Computed values

La2Zn7Al in P-4m2 was studied in r2SCAN, where its unscreened free-carrier plasma energy ħω_p equals 4.56 eV, its lowest of the three principal unscreened plasma energies equals 3.86 eV, its lowest plasmon excitation energy equals 12.82 eV, its LSPR quality factor −ε′/ε″ (λ = 633 nm) equals 0.16, its solar-weighted absorptance of an optically thick sample equals 38 % and its light transmittance τv of a 10 nm layer equals 25 %.
Sc2Ag2Zn15 in No. 166 was studied in r2SCAN, where its imaginary part of the interband dielectric function at 0.5 eV equals 129, its imaginary part of the interband dielectric function at 0.75 eV equals 59, its imaginary part of the interband dielectric function at 1 eV equals 39, its imaginary part of the interband dielectric function at 1.25 eV equals 26, its imaginary part of the interband dielectric function at 1.5 eV equals 20 and its imaginary part of the interband dielectric function at 2 eV equals 20.
Within r2SCAN, LiPbPuO5 in No. 15 is found to have an average electron effective mass of 3.90 m₀.
Within r2SCAN, Nb3AuGa2 in No. 65 is found to have an imaginary part of the interband dielectric function at 3 eV of 18 and an imaginary part of the interband dielectric function at 5 eV of 12.
Ti6ON5 in C2/m was studied in r2SCAN, where its real part of the dielectric function at 633 nm equals -13 and its imaginary relative permittivity (2nk) at 633 nm equals 6.7.
Li3PaNp2Te6 in C2/m was studied in r2SCAN+rVV10, where its on-site magnetic moment m_Pa equals 1.38 μ_B and its on-site magnetic moment m_Np equals 3.91 μ_B.
C8H8CuN4NaO2Se4 in No. 14 was studied in r2SCAN+rVV10, where its energy above the convex hull equals 222 meV/atom, its cohesive energy equals 4.53 eV per atom and its mass density equals 2.76 g/cm3.
Cs2H2Po in C2/c was studied in r2SCAN+rVV10, where its first-neighbor distance r(H–H) equals 0.75 Å, its shortest Cs–H distance equals 3.67 Å and its shortest Cs–Po distance equals 3.88 Å.